Computed values

When Co2FeSn (P4/mmm) is calculated with HSE06, the K0 is 136 GPa.

We ran r²SCAN+rVV10 on WTiMo2Te8 (Pmm2) and found that its average volume per atom is 26 Å3/atom.

When Cs3NaMoWO8 (P3m1) (+1% biaxial strain in the (0001) plane) is calculated with PET-MAD-S 1.6 (machine-learned potential), the E_strain is 0.838 meV/atom and the mean in-plane normal stress in the tension-positive convention is 0.642 GPa.

We ran MACE-MPA-0 (machine-learned potential) on Zr2CuAs4 (P-4m2) and found that its ΔEf is -0.7 eV per atom.